| Formula | Symmetry | System | Method | Remark | E_vac − E_VBM [eV] | experimental value |
|---|---|---|---|---|---|---|
| wurtzite GaAs | - | (10-10) facet, film thickness 3.4 Å | HSE06@PBE | - | 5.72 | GaAs (F-43m): ionisation energy 5.56 eV |
| WMo3P4Br4 | - | isolated sheet | PW91 | doubtful | 3.47 | - |
| α-GeTe | R3m | (11-20) facet, film thickness 8.3 Å | PBEsol | - | 4.61 | - |
| HfZrS4 | C2/m | sheet, 1 layer | PBE0@PBE | - | 7.25 | - |
| In2YN3 | Immm | (0 1 0) facet, film thickness 4.8 Å | rev-vdW-DF2 | - | 4.31 | - |
| LiInO2 | I41/amd | (110) surface, 7.7 Å film | PBEsol | - | 5.24 | - |
| InBiAsSb | R3m | (11-20) facet, film thickness 4.1 Å | PBE | - | 4.22 | - |
| AuLi3S2 | Ibam | (0 1 0) facet, film thickness 5.6 Å | PBEsol | - | 4.31 | - |
| ZrSSe | P-3m1 | isolated sheet, number of layers: 2 | r²SCAN | - | 6.17 | - |
| WSSe | R3m | isolated sheet, 1-layer slab | PBE | doubtful | 5.76 | - |
| Zn2CaAs2 | P-3m1 | (10-11) facet, film thickness 9.7 Å | PBEsol | - | 4.69 | - |
| ordered Sc0.5Al0.5N | P3m1 | (11-20) facet, film thickness 8.3 Å | HSE06 | - | 4.91 | - |
| low quartz (SiO2) | - | (0001) facet, film thickness 7.3 Å | LDA | - | 8.68 | SiO2 (amorphous): ionisation energy 9.4 eV |
| VTiO4 | Cmmm | (0 1 0) facet, film thickness 6.6 Å | PBE | - | 5.23 | - |
| Janus SnSSe | - | isolated sheet, number of layers: 3 | PBE+D3 | doubtful | 6.38 | - |
| GaBAsSb | R3m | (11-20) facet, film thickness 3.8 Å | PBE+D3(BJ) | - | 5.11 | - |